{"formula": "SiH4* on Si-terminated Mo5Si3(110)", "xc": "rev-vdW-DF2", "remark": "this method missed its lab check on binding energies; some starts fell apart, so it may be short-lived", "harmonic Gibbs free energy of adsorption at 10 Pa and 200 °C [eV]": 0.01, "harmonic Gibbs free energy of adsorption at 10 Pa and 300 °C [eV]": 0.24, "harmonic Gibbs free energy of adsorption at 10 Pa and 400 °C [eV]": 0.47}
{"formula": "AlH3(N(CH3)3) adsorbed on Mo(110)", "xc": "optB88-vdW//rev-vdW-DF2", "remark": "the same calculation in rev-vdW-DF2 missed its lab check on binding energies; some starts fell apart, so it may be short-lived", "harmonic Gibbs free energy of adsorption at 10 Pa and 200 °C [eV]": -2.09, "harmonic Gibbs free energy of adsorption at 10 Pa and 300 °C [eV]": -1.82, "harmonic Gibbs free energy of adsorption at 10 Pa and 400 °C [eV]": -1.56}
{"formula": "Zn(C2H5)F/Ru(0001) adsorption system", "xc": "r²SCAN+rVV10//rev-vdW-DF2", "remark": "the same calculation in rev-vdW-DF2 missed its lab check on binding energies", "harmonic Gibbs free energy of adsorption at 10 Pa and 200 °C [eV]": -0.68, "harmonic Gibbs free energy of adsorption at 10 Pa and 300 °C [eV]": -0.44, "harmonic Gibbs free energy of adsorption at 10 Pa and 400 °C [eV]": -0.20}
{"formula": "MoO2I2 adsorbed on Si-terminated hexagonal MoSi2(10-11)", "xc": "r²SCAN+rVV10//rev-vdW-DF2", "remark": "the same calculation in rev-vdW-DF2 missed its lab check on binding energies", "harmonic Gibbs free energy of adsorption at 10 Pa and 200 °C [eV]": -2.58, "harmonic Gibbs free energy of adsorption at 10 Pa and 300 °C [eV]": -2.28, "harmonic Gibbs free energy of adsorption at 10 Pa and 400 °C [eV]": -1.98}
{"formula": "cyclo[CH(SiCl3)CHCHCHCH] in the adsorbed state on the (210) facet of TiSi terminated by silicon (Miller indices for b < c < a)", "xc": "optB88-vdW//rev-vdW-DF2", "remark": "the same calculation in rev-vdW-DF2 missed its lab check on binding energies", "harmonic Gibbs free energy of adsorption at 10 Pa and 200 °C [eV]": 0.22, "harmonic Gibbs free energy of adsorption at 10 Pa and 300 °C [eV]": 0.49, "harmonic Gibbs free energy of adsorption at 10 Pa and 400 °C [eV]": 0.75}
{"formula": "CH3C(CH2)OH adsorbed on Si-terminated CoSi2(111)", "xc": "r²SCAN+rVV10//rev-vdW-DF2", "remark": "the same calculation in rev-vdW-DF2 missed its lab check on binding energies", "harmonic Gibbs free energy of adsorption at 10 Pa and 200 °C [eV]": 0.24, "harmonic Gibbs free energy of adsorption at 10 Pa and 300 °C [eV]": 0.49, "harmonic Gibbs free energy of adsorption at 10 Pa and 400 °C [eV]": 0.74}
{"formula": "Zr(N(CH3)2)4 adsorbed on Si-terminated ZrSi2(021) (axes c < a < b)", "xc": "r²SCAN+rVV10//rev-vdW-DF2", "remark": "the same calculation in rev-vdW-DF2 missed its lab check on binding energies", "harmonic Gibbs free energy of adsorption at 10 Pa and 200 °C [eV]": -0.59, "harmonic Gibbs free energy of adsorption at 10 Pa and 300 °C [eV]": -0.20, "harmonic Gibbs free energy of adsorption at 10 Pa and 400 °C [eV]": 0.19}
{"formula": "BH3/Ir(211) adsorption system", "xc": "RPBE//rev-vdW-DF2", "remark": "the same calculation in rev-vdW-DF2 missed its lab check on binding energies; some starts fell apart, so it may be short-lived", "harmonic Gibbs free energy of adsorption at 10 Pa and 200 °C [eV]": -0.73, "harmonic Gibbs free energy of adsorption at 10 Pa and 300 °C [eV]": -0.49, "harmonic Gibbs free energy of adsorption at 10 Pa and 400 °C [eV]": -0.25}
{"formula": "AlClF2* on Al-terminated RuAl(100)", "xc": "RPBE//rev-vdW-DF2", "remark": "the same calculation in rev-vdW-DF2 missed its lab check on binding energies", "harmonic Gibbs free energy of adsorption at 10 Pa and 200 °C [eV]": -0.74, "harmonic Gibbs free energy of adsorption at 10 Pa and 300 °C [eV]": -0.47, "harmonic Gibbs free energy of adsorption at 10 Pa and 400 °C [eV]": -0.20}
{"formula": "SiO adsorbed on Si-terminated TiSi2(111) (Strukturbericht C54)", "xc": "r²SCAN+rVV10//rev-vdW-DF2", "remark": "the same calculation in rev-vdW-DF2 missed its lab check on binding energies", "harmonic Gibbs free energy of adsorption at 10 Pa and 200 °C [eV]": -1.31, "harmonic Gibbs free energy of adsorption at 10 Pa and 300 °C [eV]": -1.06, "harmonic Gibbs free energy of adsorption at 10 Pa and 400 °C [eV]": -0.81}
{"formula": "Al(CH2CHCH2)(C2H5)2 adsorbate on the Al/Ni-terminated NiAl(110) facet", "xc": "rev-vdW-DF2", "remark": "this method missed its lab check on binding energies", "harmonic Gibbs free energy of adsorption at 10 Pa and 200 °C [eV]": -0.07, "harmonic Gibbs free energy of adsorption at 10 Pa and 300 °C [eV]": 0.22, "harmonic Gibbs free energy of adsorption at 10 Pa and 400 °C [eV]": 0.51}
{"formula": "Rh(acac)(cod) adsorbed on Rh(111)", "case": "acac: acetylacetonate, cod: 1,5-cyclooctadiene", "xc": "optB88-vdW//rev-vdW-DF2", "remark": "the same calculation in rev-vdW-DF2 missed its lab check on binding energies", "harmonic Gibbs free energy of adsorption at 10 Pa and 200 °C [eV]": -1.21, "harmonic Gibbs free energy of adsorption at 10 Pa and 300 °C [eV]": -0.88, "harmonic Gibbs free energy of adsorption at 10 Pa and 400 °C [eV]": -0.55}
{"formula": "surface-bound N2 on silicon-terminated tetragonal WSi2(112)", "xc": "optB88-vdW//rev-vdW-DF2", "remark": "the same calculation in rev-vdW-DF2 missed its lab check on binding energies", "harmonic Gibbs free energy of adsorption at 10 Pa and 200 °C [eV]": 0.71, "harmonic Gibbs free energy of adsorption at 10 Pa and 300 °C [eV]": 0.88, "harmonic Gibbs free energy of adsorption at 10 Pa and 400 °C [eV]": 1.04}
{"formula": "RhF3 adsorbed on Si-terminated MnP-type RhSi(011) (axes b < a < c)", "xc": "r²SCAN+rVV10//rev-vdW-DF2", "remark": "the same calculation in rev-vdW-DF2 missed its lab check on binding energies", "harmonic Gibbs free energy of adsorption at 10 Pa and 200 °C [eV]": -4.07, "harmonic Gibbs free energy of adsorption at 10 Pa and 300 °C [eV]": -3.78, "harmonic Gibbs free energy of adsorption at 10 Pa and 400 °C [eV]": -3.51}
{"formula": "SiF2 on CsCl-type RuSi(110) terminated by both Ru and Si", "xc": "optB88-vdW//rev-vdW-DF2", "remark": "the same calculation in rev-vdW-DF2 missed its lab check on binding energies", "harmonic Gibbs free energy of adsorption at 10 Pa and 200 °C [eV]": -0.97, "harmonic Gibbs free energy of adsorption at 10 Pa and 300 °C [eV]": -0.71, "harmonic Gibbs free energy of adsorption at 10 Pa and 400 °C [eV]": -0.46}
{"formula": "O2/W(110) adsorption system", "xc": "optB88-vdW//rev-vdW-DF2", "remark": "the same calculation in rev-vdW-DF2 missed its lab check on binding energies; some starts fell apart, so it may be short-lived", "harmonic Gibbs free energy of adsorption at 10 Pa and 200 °C [eV]": -0.50, "harmonic Gibbs free energy of adsorption at 10 Pa and 300 °C [eV]": -0.27, "harmonic Gibbs free energy of adsorption at 10 Pa and 400 °C [eV]": -0.05}